Q: What does r2SCAN meta-GGA give for an O atom (bonded to 1 In and 2 Ga; 2.71 Å from the defect) at interstitial H (charge -1; as a hydroxyl; nearest metals Ga at 2.2 Å, In at 2.5 Å, Zn at 2.6 Å, Ga at 2.7 Å and Ga at 2.8 Å) in amorphous InGaZnO4 generated with a cooling rate of 3 K/ps (remark: not checked against measurements; a learned potential made the glass; it may ionize in a larger cell; metals trap two of the electrons, and in HSE06 such forms are almost never as stable as charge +1; includes a lasting rearrangement of the glass; without the cell's charged background, about 0.2 eV higher per unit of positive charge; with the core hole its sign may differ)?
A: The O 1s BE shift (initial state only) vs. mean O BE of the defect-free film is 0.38 eV and the O 1s binding energy shift in the initial-state approximation, relative to the same atom without the defect is 0.10 eV.